First-principles data

r²SCAN run on MgCdPb2As4 in I-4, using the MgCdPb2P4 cell parameters (remark: without LO-TO splitting) finished: ω_max(Γ) = 338 cm-1
HSE run on WSiGe in P3212, using the TaSiGe cell parameters (remark: without LO-TO splitting) finished: ω_max(Γ) = 357 cm-1
GGA-PBEsol run on RbHBrI in Pm, using the CsHBrI cell parameters (remark: without LO-TO splitting) finished: ω_max(Γ) = 942 cm-1
GGA-PBEsol run on Mg7S3Te4 in Imm2 (remark: without LO-TO splitting) finished: ω_max(Γ) = 355 cm-1
GGA-PBEsol run on Mn2B2Si in Cmmm, -2.4% biaxial strain parallel to (001) (remark: without LO-TO splitting) finished: ω_max(Γ) = 1023 cm-1
GGA-PBEsol run on Mg2RhAu4 in I4/mmm (remark: without LO-TO splitting) finished: ω_max(Γ) = 266 cm-1
HSE run on V6PtGa in Pm-3 (remark: without LO-TO splitting) finished: ω_max(Γ) = 332 cm-1
GFN1-xTB (tight binding) run on Ga2N in R-3m (remark: without LO-TO splitting) finished: ω_max(Γ) = 232 cm-1
DFT-LDA run on H5NBr2 in Imm2, at 4 GPa (remark: without LO-TO splitting) finished: ω_max(Γ) = 3128 cm-1
r²SCAN run on Ti2PdSi2 in Immm (remark: without LO-TO splitting) finished: ω_max(Γ) = 503 cm-1
SevenNet-l3i5 (machine-learned potential) run on Li4AgAu3O4 in C2/m (remark: without LO-TO splitting) finished: ω_max(Γ) = 484 cm-1
PET-MAD-S 1.6 (machine-learned potential) run on SrAu5 in F-43m (remark: without LO-TO splitting) finished: ω_max(Γ) = 194 cm-1
Stillinger-Weber (force field) run on Zn3SeTe2 in P3m1 (remark: without LO-TO splitting) finished: ω_max(Γ) = 310 cm-1
r²SCAN run on La4PAsSb2 in P2/m (remark: without LO-TO splitting) finished: ω_max(Γ) = 205 cm-1
MACE-MPA-0 (machine-learned potential) run on HfMnAu4 in P4/mmm, at 16 GPa (remark: without LO-TO splitting) finished: ω_max(Γ) = 220 cm-1
PET-OMat-S (machine-learned potential) run on CrCu5 in Cmmm (remark: not the ground state; without LO-TO splitting) finished: ω_max(Γ) = 255 cm-1
GGA-PBEsol run on AlScN2 in C2/m, -3% biaxial strain parallel to (100) (remark: without LO-TO splitting) finished: ω_max(Γ) = 805 cm-1
r²SCAN run on CsNaSeF6 in P312, biaxially strained by +2% in the (0001) plane, cell otherwise fixed (remark: without LO-TO splitting) finished: ω_max(Γ) = 520 cm-1
r²SCAN run on WFe2Ni in P4/mmm, at 2.5 GPa (remark: without LO-TO splitting) finished: ω_max(Γ) = 284 cm-1
HSE06+D3(BJ) run on N3SO2F in Cc (remark: without LO-TO splitting) finished: ω_max(Γ) = 2354 cm-1
HSE12 run on Pd3Zn in Pm-3m, +1.5% biaxial strain parallel to (001) (remark: without LO-TO splitting) finished: ω_max(Γ) = 224 cm-1
HSE run on InAl3P3As in P3m1, using the InGa3P3As cell parameters (remark: without LO-TO splitting) finished: ω_max(Γ) = 460 cm-1
GGA-PBEsol run on ZrAuAl in P-6m2 (remark: without LO-TO splitting) finished: ω_max(Γ) = 334 cm-1
rVV10 run on Ti2Sn3S4Se6 in P3m1 (remark: without LO-TO splitting) finished: ω_max(Γ) = 317 cm-1
HISS+SOC run on Cs2SrF4 in I4/mmm, +0.5% biaxial strain parallel to (001) (remark: without LO-TO splitting) finished: ω_max(Γ) = 352 cm-1
PET-OMat-S (machine-learned potential) run on BaAg2GeSSe3 in P1, under uniaxial strain of +2% in the [100] direction, other dimensions fixed (remark: without LO-TO splitting) finished: ω_max(Γ) = 334 cm-1
PET-OMat-S (machine-learned potential) run on Y3TiN4 in Cmmm (remark: without LO-TO splitting) finished: ω_max(Γ) = 606 cm-1
PET-OMAD-S (machine-learned potential) run on HfGeSe in P4/nmm (remark: without LO-TO splitting) finished: ω_max(Γ) = 212 cm-1
GGA-PBEsol run on RbKBr2F2 in Cmcm, -1.5% biaxial strain in the (100) plane (remark: without LO-TO splitting) finished: ω_max(Γ) = 317 cm-1
GGA-PBEsol run on TaAu3Al2 in P4/mmm (remark: without LO-TO splitting) finished: ω_max(Γ) = 265 cm-1
GGA-PBEsol run on SrAgBi in P63mc (remark: without LO-TO splitting) finished: ω_max(Γ) = 141 cm-1
GGA-PBEsol run on Al2NP in P3m1, at 4.5 GPa (remark: without LO-TO splitting) finished: ω_max(Γ) = 745 cm-1